Simulation summary

When Mg5Sc4 (space group I4/mmm) is calculated with DFT (LDA), the formation energy is -0.03 eV per atom.
When Co2FeScSb2 (space group Pmn21) is calculated with DFT-r2SCAN, the lattice constant a is 4.205 Å, the lattice constant b is 8.297 Å and the lattice constant c is 5.937 Å.
We ran DFT-HSE06 on the GaGeSb (10-11) surface (space group R-3m) (14.5 Å film) and found that its density of states within about 0.2 eV of the Fermi level is 0.223 states/eV per atom.
When ZnAgSrSi2 (space group I-4m2) is calculated with r2SCAN+D3(BJ), the volume is 19.2 Å³ per atom.
When the MoW3 (1 0 0) surface (space group I4/mmm) (11.1 Å film) is calculated with DFT-r2SCAN, the calculated band gap is 0.00 eV.
When neutral Mg on the Rh site in Zn2Rh3MgO8 (space group R-3m) (28-atom cell, from the pure elements) is calculated with PET-OMAD-S (machine-learned potential), the formation energy is -3.67 eV.
When a neutral Sc vacancy (site 1 of 2) in Sc6Ge2PTe3 (space group C2/m) (36-atom cell) is calculated with HSE12s, the density of states within about 0.4 eV of the Fermi level is 0.164 states/eV per atom.
We ran PET-OMat-S+D3(BJ) (machine-learned potential) on a neutral S vacancy (next to 1 Al, 1 Ga and 1 In) in AlGa2InS6 (space group C2/c) (40-atom cell, from the pure elements) and found that its formation energy is 2.17 eV.